Calculated properties

Within DFT-LDA, rhombohedral Ta$_{2}$VFe$_{3}$ (#166) (biaxially strained by +1.5% in the (0001) plane) is found to have a magnetic moment per atom of 0.0 Bohr magnetons per atom.
Within N12, monoclinic MnFe$_{6}$ (#12) (+1% [010] uniaxial strain) (remark: not the ground state) is found to have a magnetic moment per atom of 0.6 Bohr magnetons per atom.
Within LAK, tetragonal TiNiCo$_{2}$ (#123) (remark: doubtful) is found to have a magnetic moment per atom of 0.4 Bohr magnetons per atom.
Within HSE, Sr2CuF6 (Cmce) (+0.5% uniaxial strain along [100]) is found to have a magnetic moment per atom of 0.1 Bohr magnetons per atom.